Formula; Method; Depth of the first electron [eV]; Correlation energy U [eV]
fourfold-coordinated vacancy adjacent to Nb and Sr in HfO2 at Δμ(O) = −4 eV; VASP (PBEsol, Makov-Payne); 1.60; 0.502